- TaIrSi in F-43m, -1.5% equibiaxial strain in (001): BLYP strain energy per atom 6.442 meV atom⁻¹, mean biaxial stress (tension positive) -3.845 GPa
- KAuI<sub>2</sub> in C2/m: r2SCAN calculated density 4.737 g/cc, mean NN distance 2.819 Å, a-axis lattice constant 8.218 Å, unit-cell edge length b 6.032 Å, c lattice constant 7.351 Å, conventional unit-cell parameter β 109.5 °
- Ta<sub>2</sub>Ru<sub>3</sub> in Fmmm: PBEsol mean density of states in a window of roughly ±0.4 eV centred on E<sub>F</sub> 0.689 states/eV per atom
- Au<sub>3</sub>CuAg<sub>2</sub> in C2/m, under uniaxial strain of +1.5% in the [010] direction: HSE12s+SOC calculated energy gap 0.00 eV
- CdZn3Se3Te in R3m: HISS calculated energy gap 2.24 eV
- In<sub>2</sub>Al<sub>2</sub>P<sub>3</sub>Bi in Amm2: PBEsol bulk elastic modulus 62 GPa
- MgHgZn<sub>2</sub>Se<sub>4</sub> in P3m1: AM05 m<sub>e</sub>* 0.07 mₑ
- SnGe<sub>2</sub>C in R3m, -2% equibiaxial strain in (0001): HSE06 calculated energy gap 0.00 eV